* orthorhombic MoV₂Ge in Ama2: SevenNet-0 (machine-learned potential) (remark: without LO-TO splitting) highest zone-center phonon frequency 243 cm⁻¹
* trigonal Pt₃Ta₂ in P3m1, at p = 12 GPa: r2SCAN meta-GGA volume 15.6 Å³ per atom
* trigonal CaBa₂S₃ in P3̄m1, in the unit cell of Ba₂SrS₃: DFT (PBEsol) shear modulus (Hill average) 25.44 GPa, Young's modulus (Hill average) 62.83 GPa, elastic constant C11 69.22 GPa, elastic constant C12 22.52 GPa, elastic constant C13 25.28 GPa
* LaIr2Al2 in I4/mmm: SevenNet-l3i5 (machine-learned potential) bulk modulus 117 GPa
* tetragonal AuCuCs₂Cl₂Br₄ in I4/mmm, uniaxially strained by -3% along [100]: DFT (PBEsol) calculated smallest direct gap 0.489 eV
* trigonal NbWSi₄C₆ in P3m1: r2SCAN meta-GGA density 5.588 g/cm³, mean distance to the nearest neighbour 1.920 Å, lattice constant a 3.126 Å, lattice constant c 16.19 Å, mean distance from the Nb site to its 4 nearest neighbours 2.073 Å
* orthorhombic AlIn₃P₂As₂ in Cmm2: r2SCAN meta-GGA volume 25.6 Å³ per atom
* Ba2Sr2Se3Te in I4/mmm, at 8 GPa: r2SCAN meta-GGA mean electron effective mass 0.35 electron masses
* orthorhombic BiLa₄Se₂S in Fmmm: DFT (PBEsol) formation energy -1.77 eV per atom
* cubic ZnFeMnMo in F4̄3m: r2SCAN meta-GGA (remark: doubtful) formation energy 0.12 eV per atom
* hexagonal GaZnHf₄N₂ in P6̄m2, uniaxially strained by +2% along [112̄0]: r2SCAN meta-GGA volume 15.5 Å³ per atom
* rhombohedral Co₂Se₃ in R3̄: DFT (PBEsol) formation energy -0.35 eV per atom
* orthorhombic Li₂SiSe₂S in Cmc2₁: vdW-DF2 mean electron effective mass 0.71 electron masses
* orthorhombic Al₄CuNiCo₂ in Amm2: DFT (PBEsol) lowest optical phonon at the zone centre (negative if imaginary) 95.60 cm⁻¹
* trigonal MoTiVS₆ in P3m1: DFT-LDA (remark: doubtful: it includes the strain energy of another functional's geometry) formation energy -1.24 eV per atom
* monoclinic S in C2/c, biaxially strained by -0.75% in the (100) plane: rev-vdW-DF2 mean electron effective mass 0.66 electron masses